{"formula": "MgY2Rh", "sg": "P4/mmm", "xc": "r2SCAN meta-GGA", "remark": "doubtful", "mean Fermi velocity ⟨v_F⟩ [10⁵ m/s]": 3.840}
{"formula": "CuPdSb2", "sg": "P-3m1, #164", "xc": "vdW-DF2", "remark": "doubtful", "mean Fermi velocity ⟨v_F⟩ [10⁵ m/s]": 6.975}
{"formula": "1T-SiTe2", "case": "+2% [11-20] uniaxial strain, lateral dimensions fixed", "xc": "HSE06+D3(BJ)", "mean Fermi velocity ⟨v_F⟩ [10⁵ m/s]": 5.000, "strain energy per atom [meV/atom]": 2.432, "stress along the uniaxial loading direction (positive for tension) [GPa]": 1.722}
{"formula": "L12 Ni3Ge", "sg": "Pm-3m, #221", "xc": "DFT (PBEsol)", "mean Fermi velocity ⟨v_F⟩ [10⁵ m/s]": 1.440}
{"formula": "BiTiSe2", "sg": "P-6m2, #187", "xc": "LDA (VWN)", "mean Fermi velocity ⟨v_F⟩ [10⁵ m/s]": 3.591, "near-E_F spin polarization [%]": 0.29, "largest atomic spin magnetic moment [μB]": 0.163}
{"formula": "RhCaP", "sg": "P-6m2, #187", "xc": "OFR2", "mean Fermi velocity ⟨v_F⟩ [10⁵ m/s]": 4.782}
{"formula": "MgScY", "sg": "I4mm", "xc": "DFT (PBEsol)", "mean Fermi velocity ⟨v_F⟩ [10⁵ m/s]": 1.800, "polarization-averaged intraband plasma energy [eV]": 2.642, "ab-plane unscreened plasma frequency [eV]": 2.956, "c-axis unscreened plasma energy [eV]": 1.863, "⟨ρλ⟩ (orientational average) [10⁻¹⁶ Ω m²]": 14.07, "basal-plane ρλ [10⁻¹⁶ Ω m²]": 11.33}
{"formula": "SrCaZnGa", "sg": "F-43m", "xc": "OFR2", "remark": "doubtful", "mean Fermi velocity ⟨v_F⟩ [10⁵ m/s]": 5.933}